Task: estimate the r²SCAN result for interstitial B paired with Al substituting for Ru in Ru [P63/mmc] (96-site supercell, pair separation 4.51 Å, 1 common host neighbor, B coordinated by 6 Ru).
Answer: shortest B-Ru interatomic distance 1.99 Å